Computed values

Within PET-OMAD-S (machine-learned potential), orthorhombic ordered LiTa₀.₅Nb₀.₅O₃ in Amm2 (+3% biaxial strain in the (100) plane) is found to have a strain energy of 7.957 meV/atom and an average in-plane stress (tensile positive) of 2.965 GPa.

triclinic SrV₄O₁₀ in P-1 was studied in PBE+U, where its length of lattice vector a equals 6.290 Å, its b lattice parameter equals 7.476 Å and its cell length c equals 9.060 Å.

monoclinic RhMnS₄ in P2₁/c was studied in PBEsol, where its E_form equals -0.7 eV/atom.

trigonal InB₂Sb₃ in P3m1 was studied in PET-OMAD-S (machine-learned potential), where its lowest zone-centre optic mode frequency (negative when imaginary) equals 35.42 cm⁻¹.

MgZn3O4 in Pmm2 was studied in BLYP (remark: without LO-TO splitting), where its ω_max(Γ) equals 526 cm⁻¹.

orthorhombic ordered W₀.₂₅Mo₀.₇₅S₂ in Pmm2 was studied in LDA (remark: doubtful), where its CBM effective mass equals 0.72 mₑ.

Within PBEsol, tetragonal FePdNi₆ in P4/mmm (+4.5% biaxial strain in the (001) plane, other dimensions held) is found to have a mean distance to the closest neighbouring atom of 2.528 Å, a shortest center-to-vertex distance in the Ni coordination polyhedron of 2.500 Å and a largest Ni–ligand distance in the first coordination shell of 2.617 Å.

Ta3Zr2CrN6 in P3m1 was studied in PBEsol, where its V/N equals 11 Å^3/atom.